Calculated properties

Task: estimate the scalar-relativistic r²SCAN result for the isolated neutral Ar–Hg diatomic system (lowest-energy spin-unrestricted solution found).
Answer: S² expectation value at an internuclear distance of 2.2 Å 0.00, S² expectation value at an internuclear distance of 2.4 Å 0.00, S² expectation value at an internuclear distance of 2.6 Å 0.00, S² expectation value at an internuclear distance of 2.8 Å 0.00, S² expectation value at an internuclear distance of 3 Å 0.00 and S² expectation value at an internuclear distance of 3.25 Å 0.00

Q: What does rev-vdW-DF2 give for a 4-atom W cluster on monolayer MoTe2 (lowest form found, unreacted with the surface) (remark: the same calculation in r2SCAN+rVV10 missed its lab check; an atom lies within the surface; includes the cost of raising sunken adatoms to the surface; rests on an intact structure that is metastable against reacting with the surface)?
A: The cluster binding energy per atom vs. separated adatoms on the surface (positive = bound) is -0.30 eV and the ΔE for detaching one adatom to infinite separation on the surface is 1.45 eV.

Q: What does harmonic transition-state theory on r²SCAN+rVV10//rev-vdW-DF2 give for Br* + HI* → I* + HBr* on Mo(110) (remark: the same calculation in rev-vdW-DF2 missed its lab check on barriers)?
A: The log10 of the forward rate constant in s⁻¹ at 200 °C, per site at unit coverages is 10.7, the log10 of the forward rate constant in s⁻¹ at 300 °C, per site at unit coverages is 11.0, the log10 of the forward rate constant in s⁻¹ at 400 °C, per site at unit coverages is 11.2 and the log₁₀(k_−1/s⁻¹), reverse step, per site with θ = 1 for each reacting adsorbate, T = 300 °C is 11.8.

Q: What does r²SCAN with HSE06 band edges give for a Pd-for-Hf substitution (Pd_{Hf}) in baddeleyite-type HfO2 (remark: a further charge may be stable)?
A: The maximum stable charge state, q_max is 0.00 e and the lowest stable charge state q is -4 e.

Q: What does r²SCAN+rVV10 give for one Cu atom on suspended single-layer 1H-MoTe2 with one O substituting for Te on the upper side (adsorbed state reached from the upper face, periodic substrate layer of 63 atoms)?
A: The E_HOMO − E_vac (atom side) is -4.30 eV and the LUMO level, with the atom-side vacuum level as zero is -3.94 eV.

Task: estimate the PBEsol ΔSCF on r²SCAN+rVV10 geometries result for a surface Ru atom (bonded to 6 Al and 4 Ru, and to C and O of the adsorbate; 0.1 Å above the adsorbate-free surface's top heavy atom) beside intact adsorbed CF3COOH on bare RuAl(110) (coverage 1.00 per nm²) (remark: its lab check passed, but had no case like this; its calibration, in a metal, may not carry over).
Answer: binding energy of the Ru 3d5/2 photoemission line (zero at the Fermi level, calibrated using one measured line) 279.18 eV

Task: estimate the ωB97M-V/SMD//B3LYP-D4 result for the aqueous cleavage of the Sn-O bond of Sn(OH)3-OGa(OH)2(H2O) (a cluster model of an oxide of In, Ga, Zn or Sn, such as IGZO or ITO) by HF with H3O⁺ (route starting with metal binding of the new group, in 1 M pre-associated etchant with 3 extra explicit solvent waters) (remark: this method missed its lab check; the change with temperature is unreliable; the metal has fewer neighbors than in many solids, so may react far more easily than its film; the metal may hold too few waters; ωB97M-V's barriers on metals are below measured ones; forms with a further bridge, which can be much lower, were left out).
Answer: overall free-energy barrier ΔG‡ (80 °C, largest climb from the reactants or any earlier minimum) 59.3 kJ mol⁻¹ and log10 k (Eyring, per bond, k in s⁻¹, 80 °C, 1 M preassociated etchant) 4.1

Q: What does hybrid DFT (HSE06) give for Au on a lattice site (Au_{Si}) in Si (charge 0, spin 1/2, about C1 symmetry, nucleus: Si with 4 Si at 2.35 to 2.36 Å, 5.96 Å from the atom with the most spin) (remark: not the lowest state that a search found; the ground state is unsure)?
A: The Voronoi spin population of the atom is 0.030 electrons, the l = 0 projected spin population in the atom's PAW sphere is 0.002 electrons, the p-orbital spin population in the atom's PAW sphere is 0.010 electrons and the d-projected spin magnetization within the atom's PAW sphere is 0.002 electrons.

Task: estimate the HSE06-D3(BJ)//r²SCAN+rVV10 result for the reaction Al* + TMEDA(g) → Al(TMEDA)* (TMEDA = tetramethylethylenediamine) at a top Al atom (originally bonded to 3 O and 3 F) on fluorinated α-Al2O3 (0001) surface with an F coverage of 15.3 nm⁻² (cell area 1.37 nm²) (remark: not checked against measurements; a state may be metastable).
Answer: reaction energy of the ligand's uptake -0.35 eV

Task: estimate the ωB97M-V/C-PCM//B3LYP-D4 result for the Zn-O bond-breaking step in the etching of In, Ga, Zn or Sn oxide (e.g. IGZO or ITO, modeled by the Zn(OH)(H2O)2-OSn(OH)3 cluster) by aqueous OH⁻ (3 extra explicit H2O, [etchant] = 1 M, hydrolysis pathway) (remark: this method missed its lab check; includes the metal's uptake of water; the metal may hold too few waters; forms with a further bridge, which can be much lower, were left out).
Answer: complexation free energy at 25 °C (reactant complex minus separated reactants) -145.6 kJ mol⁻¹, Gibbs free energy of activation for Zn–O bond cleavage at 25 °C relative to the separated reactants -88.8 kJ mol⁻¹ and ΔG(separated reactants → product complex) at 25 °C -98.3 kJ mol⁻¹

Q: What does DD-r²SCAN give for the N interstitial (N_{i}) in 4H-SiC (total magnetization (μB): 0 for q = +1, 1 for q = 0) (remark: such values missed their lab check)?
A: The vertical optical emission energy, conduction band to defect, charge +1 before capture is 2.02 eV, the optical ionization energy (vertical) for electron detrapping from charge 0 is 2.96 eV, the vertical emission energy for radiative hole capture at charge state 0 is 0.55 eV and the vertical absorption energy for exciting a valence band electron to the defect at charge +1 is 1.48 eV.

Q: What does transition-state theory with Eckart tunneling on ωB97M-V//ωB97X-D3(BJ) give for the gas-phase silylation RhCp(CO)2 + SiH4 → Rh(SiH3)(CO)2 + CpH (remark: not checked against measurements; a lower saddle may exist)?
A: The log10 rate constant (cm3 molecule-1 s-1, 100 °C, high-P limit) is -32.8, the log10 rate constant (cm3 molecule-1 s-1, 200 °C, high-P limit) is -28.7, the log10 rate constant (cm3 molecule-1 s-1, 300 °C, high-P limit) is -26.0 and the log10 rate constant (cm3 molecule-1 s-1, 400 °C, high-P limit) is -24.0.

Q: What does CCSD(T)//PBE0-D3(BJ) give for the gas-phase reaction RuI3 → RuI2 + I (remark: not checked against measurements; spin-orbit coupling is treated only roughly; the program warned about an electronic state)?
A: The bond strength as the dissociation enthalpy at T = 298 K is 147.8 kJ mol⁻¹.

Task: estimate the hybrid DFT (HSE06) result for intermetallic Pd5In3 (Pbam) (DFT-r2SCAN optimised structure, c0 < a0 < b0).
Answer: ballistic conductance per unit area across the (001) plane 0.491 ×10¹⁵ S/m², ballistic conductance per unit area across the (100) plane 0.462 ×10¹⁵ S/m², ballistic conductance per unit area across the (010) plane 0.458 ×10¹⁵ S/m², ballistic conductance per unit area across the (110) plane 0.446 ×10¹⁵ S/m², ballistic conductance per unit area across the (101) plane 0.481 ×10¹⁵ S/m² and ballistic conductance per unit area across the (011) plane 0.493 ×10¹⁵ S/m²

Q: What does DFT (r2SCAN) give for an O atom (bonded to 1 Ga and 1 Zn; to 1 In, 1 Ga and 1 Zn without the defect; 2.34 Å from the defect) at interstitial H (charge -1; as a hydroxyl; nearest metals Ga at 2.5 Å, In at 2.8 Å, Zn at 3.1 Å, Ga at 3.2 Å and Zn at 5.4 Å) in low-density amorphous InGaZnO4 (5.24 g/cm³) (remark: not checked against measurements; a learned potential made the glass; it may ionize in a larger cell; metals trap two of the electrons, and in HSE06 such forms are almost never as stable as charge +1; includes a lasting rearrangement of the glass; without the cell's charged background, about 0.2 eV higher per unit of positive charge; with the core hole its sign may differ)?
A: The O 1s binding energy shift in the initial-state approximation, relative to the O mean in the pristine film is -0.85 eV and the initial-state O 1s core-level binding energy shift relative to the same atom in the defect-free structure is -1.62 eV.

Q: What does r²SCAN+rVV10 give for the reaction O-H* + RuCpEt(CO)2 → O-Ru(C5H5)(CO)2* + C2H6 (RuCpEt(CO)2 = dicarbonyl(cyclopentadienyl)(ethyl)ruthenium) on hydroxylated m-ZrO2(-111) with 4.5 bridging OH/nm² (supercell area of 1.33 nm²)?
A: The d_Ru-O (new bond, product state) is 2.04 Å.

Q: What does ωB97X-D3(BJ) give for the gas-phase oxidative addition Rh(C2H4)2(acac) + H2O → RhH(C2H4)2(acac)(OH) (acac: acetylacetonate)?
A: The atomic charge of Rh in the first reactant from Hirshfeld population analysis is 0.36 e, the d(O–H) of the reacting bond in the second reactant is 0.96 Å, the Mayer bond order (MBO) of the reactive O–H bond in the second reactant is 1.00 and the charge on the oxygen centre in the second reactant by Hirshfeld partitioning is -0.33 e.

Q: What does a collision-limit estimate on ωB97M(2)//PBE0-D3(BJ) with Lindemann falloff give for the gas-phase reaction CH3NC(CH3)NCO → CH3C(N)NCO + CH3 (remark: not checked against measurements)?
A: The log10 of the upper-bound first-order rate constant (s⁻¹) at 300 °C under 100 Pa of N2 is -12.1.

Task: estimate the r²SCAN + SOC + a Boltzmann size-effect model result for D022 TaAl3 (TiAl3 prototype, tI8, grain-boundary-free, fully diffuse surfaces, orientationally averaged) (remark: not checked against measurements; its bulk resistivity comes from a calculation that missed its lab check).
Answer: film resistivity ρ at t = 5 nm, T = 295 K 110 μΩ cm, film resistivity ρ at t = 10 nm, T = 295 K 76.1 μΩ cm, film resistivity ρ at t = 20 nm, T = 295 K 56.4 μΩ cm and film resistivity ρ at t = 50 nm, T = 295 K 42.8 μΩ cm

Q: What does PBEsol on HSE06 geometries give for Au on Si's site in beta-Si3N4 (P63/m) (charge -2, spin 1/2, about C1 symmetry, nucleus: N with 2 Si at 1.65 Å and 1 Au at 2.06 Å, 2.06 Å from the atom with the most spin)?
A: The isotropic part of the nitrogen-14 hyperfine tensor is 3.91 MHz, the axial part b of the ¹⁴N hyperfine interaction (A∥ = a_iso + 2b) is 3.83 MHz, the ¹⁴N nuclear quadrupole coupling constant is -1.07 MHz and the Voronoi spin population of the atom is 0.075 electrons.

Task: estimate the r²SCAN+rVV10//rev-vdW-DF2 result for *Ta(NH3)F5 → *Ta(NH2)(HF)F4 on ε-TaN(10-11) (N-terminated) (remark: this method puts whole depositions too far uphill).
Answer: reaction energy for separately adsorbed reactants and products 1.14 eV

Task: estimate the detailed balance with unit sticking on optB88-vdW//rev-vdW-DF2 result for CH3F adsorbate on the silicon-terminated (112) face of tetragonal-phase WSi2 (remark: the same calculation in rev-vdW-DF2 missed its lab check on binding energies).
Answer: log10 k_des(200 °C) in s⁻¹ 11.6, log10 k_des(300 °C) in s⁻¹ 11.9 and log10 k_des(400 °C) in s⁻¹ 12.1

Q: What does HSE06 on r²SCAN geometries give for Ag_{i} diffusion in titanium aluminum nitride (TiAlN2) (I41/amd) (atomically ordered alloy) (remark: not checked against measurements; a hybrid on so coarse a k-mesh is unreliable in a metal)?
A: The barrier to long-range 3D migration is 1.41 eV.

Q: What does HSE06 on r²SCAN+rVV10 geometries give for polar orthorhombic (Pca21) HfO2 with Lu on 12.5% of the cation sites and Nb on 12.5% of the cation sites (all stresses relaxed to zero, one SQS model Hf24Lu4Nb4O64, homogeneous (not domain-wall) switching with polar and spacer layers swapped) (remark: another path to the same state is lower)?
A: The theoretical Eg (at the transition state) is 5.0 eV.

Q: What does CCSD(T)//PBE0-D3(BJ) give for the gas-phase reaction AlH2(NH2) → AlH + NH3 (remark: not checked against measurements)?
A: The ΔH‡_298K for a single step is 295.2 kJ mol⁻¹.

Q: What does RPBE//rev-vdW-DF2 give for SiI3CH3 on Si-terminated h-MoSi2(10-11) (remark: the same calculation in rev-vdW-DF2 missed its lab check)?
A: The adsorption energy (negative values indicate binding) is 0.26 eV and the energy of formation from CH4(g), SiH4(g), HI(g) and H2(g) is -1.33 eV.

Task: estimate the hybrid DFT (HSE06) result for Al on In's site in bixbyite In2O3 (Ia-3) (charge +1, spin 1/2, on the In site with 6 O at a mean 2.19 Å, about C2 symmetry, nucleus: In with 6 O at 2.12 to 2.24 Å, 5.1 Å from the atom with the most spin, mean of 2 alike) (remark: the isotropic part lacks core polarization).
Answer: isotropic part of the ¹¹⁵In hyperfine interaction -8.37 MHz and axial hyperfine parameter b for indium-115 (with A∥ = a + 2b) 0.37 MHz

Q: What does hybrid DFT (HSE06) give for Ti on Sn's site in α-SnO (P4/nmm) (remark: a further charge may be stable; this method missed its lab check)?
A: The maximum stable charge state, q_max is 1 e and the lowest stable charge state q is 0.00 e.

Q: What does r²SCAN ΔSCF give for a Pd-for-Sn substitution (Pd_{Sn}) in rutile SnO2 (P42/mnm) (charge 0, atom: O with 1 Pd at 2.02 Å and 2 Sn at 2.07 Å, 2.0 Å from the defect) (remark: such values missed their lab check)?
A: The EB(O 1s) − EB(O 1s, perfect crystal) is -0.13 eV, the initial-state component of the oxygen 1s XPS chemical shift, referenced to the defect-free host is 0.30 eV and the core-hole screening component of the oxygen 1s XPS chemical shift vs. the defect-free crystal is -0.43 eV.

Task: estimate the r²SCAN+rVV10 result for tetragonal P42/nmc ZrO2 with Ba substituting 3.12% of the cation sites and charge-compensating vacancies on 1.56% of the O sites (εxx = εyy = -2% referred to the polar phase's (001) plane, this phase's own lowest-energy orientation, one SQS realization, Zr31BaO63) (remark: not checked against measurements).
Answer: shortest lattice parameter of the pseudocubic cell 4.961 Å, pseudocubic lattice parameter bpc, with apc ≤ bpc ≤ cpc 5.186 Å and longest pseudocubic lattice parameter 5.244 Å

Task: estimate the r²SCAN+rVV10 result for the reaction Ru(acac)2(CO)2 → C12H13O6Ru* + H* (by C-H scission; Ru(acac)2(CO)2 = bis(acetylacetonato)dicarbonylruthenium) on bare Ru(0001) (1.57 nm² cell) (remark: this method missed its lab check on barriers; the adsorbed molecule has a nearly broken bond).
Answer: activation energy Ea referenced to the adsorbed state 0.76 eV

Task: estimate the ωB97M-V//ωB97X-D3(BJ) result for gaseous CrO2 (name: chromium dioxide) (remark: the singlet is spin-contaminated, so the true gap is probably about twice this).
Answer: E(singlet) − E(triplet) 0.42 eV